SmPt₂B₂C [I4mm, No. 107]
functional: r2SCAN
volume per atom: 13 Å³ per atom

Pa₃Sb(111) [Pm-3m, No. 221]
functional: PBE
electron work function: 3.4 eV